DFT results

Li₂CaSiSe₄ [I4̄2m] by r2SCAN+rVV10 → modulus of elasticity in shear 20 GPa, modulus of elasticity 52 GPa
CaYNi [Cmcm] by r2SCAN meta-GGA → D_calc 3.82 g/cm^3, ΔE vs. competing phases 23 meV/atom, cohesive energy 3.84 eV/atom, density of states at the Fermi level 0.71 per eV per atom
CaAlSiN3 [Cc] by r2SCAN meta-GGA → D_calc 3.25 g/cm^3, ΔE vs. competing phases -17 meV/atom, cohesive energy 5.64 eV/atom [lab value: CaAlSiN3 (Cmc21): density 3.26 g/cm³ (Eu2+-activated phosphor)]
Ca₅Si₃ [I4/mcm] by r2SCAN meta-GGA → modulus of elasticity in shear 31.4 GPa, modulus of elasticity 76 GPa